Simulation summary

We ran HSE on a defect pair of interstitial oxygen and a zirconium substitutional on hafnium (O<sub>i</sub>–Zr<sub>Hf</sub>) in o-HfO<sub>2</sub> in Pca2<sub>1</sub> (charge +1, spin 1/2, about C1 symmetry, nucleus: O with 2 Hf at 2.04 to 2.15 Å and 1 Zr at 2.18 Å, 2.44 Å from the atom with the most spin) (remark: this charge is never the stable one; the electron may be partly the host's own) and found that its ¹⁷O principal hyperfine coupling constant (smallest in magnitude) is 2.29 MHz, its intermediate-magnitude principal value of the ¹⁷O hyperfine tensor is 2.65 MHz, its ¹⁷O A-tensor eigenvalue of largest magnitude is -20.2 MHz and its core-polarization contribution to the ¹⁷O isotropic hyperfine coupling constant is 6.11 MHz.